Calculated properties

Q: What does TASK give for Ga4Se3S [P63mc] (at 6 GPa)?
A: The calculated lowest direct bandgap is 2.452 eV.